Formula	Symmetry	Case	Theory	E$_{vac}$ − E$_F$ [eV]
Sc2GeSe	R-3m	(10-17) surface	DFT-r2SCAN	4.30